DFT results

formula  symmetry  theory  result  lab value
Sn₂Ba  P3̄m1, trigonal  r²SCAN+rVV10  D_calc 5.89 g cm⁻³; energy relative to competing phases -39 meV per atom; cohesion energy 3.78 eV/atom; density of states at the Fermi energy 0.05 per eV per atom  -
Tc₂NbZr  Fm3̄m, cubic  r²SCAN  D_calc 9.43 g cm⁻³; energy relative to competing phases 8 meV per atom; cohesion energy 6.59 eV/atom; density of states at the Fermi energy 0.80 per eV per atom  -
Janus SnSeS  P3m1  r²SCAN+rVV10  D_calc 5.15 g cm⁻³; energy relative to competing phases 14 meV per atom; cohesion energy 3.55 eV/atom  -
BaCa2Bi2  Cmc21  r²SCAN+rVV10  D_calc 5.63 g cm⁻³; energy relative to competing phases 13 meV per atom; cohesion energy 3.47 eV/atom  -
Ra3Al2N4  Pnna  PBEsol  D_calc 7.88 g cm⁻³  -
LaBa₂P₂  P3̄m1, trigonal  PBE  D_calc 3.96 g cm⁻³; energy relative to competing phases 16 meV per atom; cohesion energy 4.13 eV/atom; density of states at the Fermi energy 0.52 per eV per atom  -
BaSrSi4  I-4m2  r²SCAN  D_calc 3.85 g cm⁻³; energy relative to competing phases 49 meV per atom; cohesion energy 4.14 eV/atom; density of states at the Fermi energy 0.32 per eV per atom  -
RhTe  P63/mmc  r²SCAN  D_calc 9.58 g cm⁻³; energy relative to competing phases 54 meV per atom; cohesion energy 4.20 eV/atom; density of states at the Fermi energy 0.58 per eV per atom  -
AlPd₂I₂  R3̄m, rhombohedral  rev-vdW-DF2  D_calc 6.64 g cm⁻³; density of states at the Fermi energy 0.33 per eV per atom  -
PdRuNa₂As₂  P4/nmm, tetragonal  r²SCAN  D_calc 5.70 g cm⁻³; energy relative to competing phases 54 meV per atom; cohesion energy 3.52 eV/atom; density of states at the Fermi energy 0.55 per eV per atom  -
InGaTe2  R3m  r²SCAN  D_calc 5.16 g cm⁻³; energy relative to competing phases 169 meV per atom; cohesion energy 2.74 eV/atom  -
Tl₂LiCs₂Cl₅  I4̄m2, tetragonal  r²SCAN+rVV10  D_calc 5.01 g cm⁻³; energy relative to competing phases 24 meV per atom; cohesion energy 3.27 eV/atom  -
AgS₂  Pa3̄, cubic  PBEsol  D_calc 5.03 g cm⁻³; density of states at the Fermi energy 0.44 per eV per atom  -
caesium germanium bromide (CsGeBr₃)  Cmcm, orthorhombic  r²SCAN+rVV10  D_calc 4.35 g cm⁻³; cohesion energy 3.09 eV/atom  -
TiAg₃CsS₄  P4̄3m, cubic  r²SCAN+rVV10  D_calc 4.24 g cm⁻³; energy relative to competing phases 56 meV per atom; cohesion energy 3.89 eV/atom  -
tungsten monohydride (WH)  P6₃/mmc, hexagonal  r²SCAN  D_calc 17.49 g cm⁻³; energy relative to competing phases 191 meV per atom; cohesion energy 4.96 eV/atom; density of states at the Fermi energy 0.29 per eV per atom  -
PbSbTe₂  R3̄m, rhombohedral  r²SCAN  D_calc 7.41 g cm⁻³; energy relative to competing phases 168 meV per atom; cohesion energy 2.61 eV/atom; density of states at the Fermi energy 0.60 per eV per atom  -
MgGe₂  Cmcm, orthorhombic  r²SCAN  D_calc 4.87 g cm⁻³; energy relative to competing phases 287 meV per atom; cohesion energy 3.04 eV/atom; density of states at the Fermi energy 0.40 per eV per atom  -
Cu₃Te₂Se  Pmm2, orthorhombic  r²SCAN+rVV10  D_calc 6.81 g cm⁻³; energy relative to competing phases 24 meV per atom; cohesion energy 3.44 eV/atom; density of states at the Fermi energy 0.37 per eV per atom  -
RhLi₂H₃  Immm, orthorhombic  r²SCAN  D_calc 3.88 g cm⁻³; energy relative to competing phases 17 meV per atom; cohesion energy 3.03 eV/atom; density of states at the Fermi energy 0.10 per eV per atom  -
Li3CuMnO5  C2/m  r²SCAN+U  D_calc 4.27 g cm⁻³; energy relative to competing phases 65 meV per atom  -
K₃PO₂S₂  Pnma, orthorhombic  r²SCAN+rVV10  D_calc 2.29 g cm⁻³; cohesion energy 4.08 eV/atom  -
SnHf₃C₂  P6₃/mmc, hexagonal  r²SCAN  D_calc 11.95 g cm⁻³; energy relative to competing phases -16 meV per atom; cohesion energy 7.21 eV/atom; density of states at the Fermi energy 0.26 per eV per atom  density = 12.3 g/cm³ (theoretical density from lattice parameters)
Cd₂PtPd  P4/mmm, tetragonal  r²SCAN  D_calc 12.88 g cm⁻³; energy relative to competing phases -1 meV per atom; cohesion energy 3.42 eV/atom; density of states at the Fermi energy 0.22 per eV per atom  -
InCa₃S₄  I4/mmm, tetragonal  r²SCAN+rVV10  D_calc 3.31 g cm⁻³; energy relative to competing phases 56 meV per atom; cohesion energy 4.68 eV/atom; density of states at the Fermi energy 0.10 per eV per atom  -
MoVNaO₆  Cm, monoclinic  r²SCAN  D_calc 3.81 g cm⁻³; energy relative to competing phases 3 meV per atom; cohesion energy 5.47 eV/atom  -
SrRh3B2  P6/mmm  PBEsol  D_calc 8.74 g cm⁻³; density of states at the Fermi energy 0.21 per eV per atom  -
NiPt₂Ge  I4/mcm, tetragonal  r²SCAN  D_calc 15.53 g cm⁻³; energy relative to competing phases 57 meV per atom; cohesion energy 5.25 eV/atom; density of states at the Fermi energy 0.28 per eV per atom  -
SrK₂P₆  P6/mmm, hexagonal  r²SCAN+rVV10  D_calc 2.32 g cm⁻³; energy relative to competing phases 27 meV per atom; cohesion energy 3.42 eV/atom  -
InCaSe  P4/nmm, tetragonal  r²SCAN+rVV10  D_calc 4.88 g cm⁻³; energy relative to competing phases 254 meV per atom; cohesion energy 3.83 eV/atom; density of states at the Fermi energy 0.23 per eV per atom  -
Pb3InTe4  Pm-3m  r²SCAN+rVV10  D_calc 7.78 g cm⁻³; energy relative to competing phases 37 meV per atom; cohesion energy 3.19 eV/atom; density of states at the Fermi energy 0.23 per eV per atom  -
ZrIn3  I4/mmm  r²SCAN  D_calc 8.07 g cm⁻³; energy relative to competing phases -13 meV per atom; density of states at the Fermi energy 0.33 per eV per atom  -